Simulation summary

According to DFT-HSE06, Pb1 Si1 Sn2 in C2, no. 5 has a calculated band gap E_g of 0.00 eV.
According to HSEsol, B1 ZrC (-1% axial strain in the [111] direction) has a calculated band gap E_g of 0.00 eV.
At the DFT-HSE06 level, Cu1 In1 S4 Si1 in I-4, no. 82 (biaxial ε_∥ = +0.5%, (001) plane) shows a calculated band gap E_g of 2.71 eV.
At the DFT-HSE06 level, Ba3GaO in Pm-3m shows a calculated band gap E_g of 0.00 eV.
At the DD-r²SCANH level, KCa2InI6 in R3 shows a calculated band gap E_g of 4.94 eV.
According to revPBE0, rutile GeO2 in P4_2/mnm, no. 136 has a calculated band gap E_g of 4.48 eV. When it is measured, the band gap is 4.68 eV (rutile).
At the LC-ωPBE level, Ru2 Si1 Zr1 in Fm-3m, no. 225 shows a calculated band gap E_g of 5.18 eV.
According to HSEsol, Al1 As3 In5 Sb3 in P3m1, no. 156 has a calculated band gap E_g of 0.00 eV.
At the HSEsol level, Hf1 Se4 Sn1 in P2/m, no. 10 shows a calculated band gap E_g of 0.00 eV.
At the WC level, Cd3 Hg1 S2 Te2 in P3m1, no. 156 (+2% axial strain along [0001] at fixed cross-section) shows a calculated band gap E_g of 0.00 eV.
At the r²SCAN+D4 level, Cd1 S1 in R3m, no. 160 shows a calculated band gap E_g of 1.58 eV. Experimentally, Cd1 S1 (P63mc) has a band gap of 2.42 eV (bulk).
According to PBEsol+D3(BJ), Ga2TeS in P63mc has a calculated band gap E_g of 0.47 eV.
According to HISS, ordered Sr0.5Ca0.5As in P-6m2, no. 187 has a calculated band gap E_g of 0.69 eV.
At the r²SCAN+SOC level, Pt1 Te4 Ti1 in P-3m1, no. 164 shows a calculated band gap E_g of 0.00 eV.
According to DFT-HSE06, Al2NP in Pmc21 (-3% biaxial strain in the (010) plane, other dimensions held) has a calculated band gap E_g of 1.32 eV.
At the DFT-HSE06 level, Lu6 P3 Se2 Te1 in C2/m, no. 12 shows a calculated band gap E_g of 0.00 eV.
According to vdW-DF3-opt1, ordered Sn0.4Si0.2Ge0.4 in R3m, no. 160 has a calculated band gap E_g of 0.00 eV.
According to DFT-PBEsol, ordered Ge0.5Si0.5C in R3m, no. 160 (+0.5% axial strain in the [0001] direction) has a calculated band gap E_g of 0.20 eV.
According to DFT-HSE06, HfSSe in P-3m1 has a calculated band gap E_g of 1.43 eV.
According to DFT-HSE06, In2 Pd1 Pt1 Ti2 Zn2 in P-4m2, no. 115 has a calculated band gap E_g of 0.00 eV.
At the r²SCAN+rVV10 level, Hf1 Nb2 O10 W1 in P4mm, no. 99 shows a calculated band gap E_g of 1.78 eV.
According to HISS, Cu3 O1 in P-31m, no. 162 (remark: doubtful) has a calculated band gap E_g of 0.74 eV.
At the DFT-r2SCAN level, Ba1 Bi1 O6 Sr1 Ta1 in Cm, no. 8 shows a calculated band gap E_g of 2.83 eV.
At the DFT-HSE06 level, In3AsS3 in Cm (+4.5% uniaxial strain along [001], other dimensions held) shows a calculated band gap E_g of 0.84 eV.
At the revTPSS level, ordered SnS1.5Te0.5 in P3m1, no. 156 (lattice fixed to that of Zr2S3Te) shows a calculated band gap E_g of 0.00 eV.
According to DFT-PBEsol, In2Al2N3As in Pm has a calculated band gap E_g of 0.00 eV.
At the DFT-HSE06 level, Ta2Zr3VN6 in P-6m2 shows a calculated band gap E_g of 0.00 eV.
According to r²SCAN+rVV10, S1 Se4 Te1 Zr3 in Cm, no. 8 has a calculated band gap E_g of 0.49 eV.
At the MGGAC level, Al7 As4 P2 Sb1 in R3m, no. 160 shows a calculated band gap E_g of 1.05 eV.
At the optB88-vdW level, ScAlN2 in R3m shows a calculated band gap E_g of 3.09 eV.
According to HSE12+SOC, TiCuGe in P-62m has a calculated band gap E_g of 0.00 eV.
According to SCAN0, MgHfN2 in I41/amd (+2.4% uniaxial strain along [100]) has a calculated band gap E_g of 2.67 eV.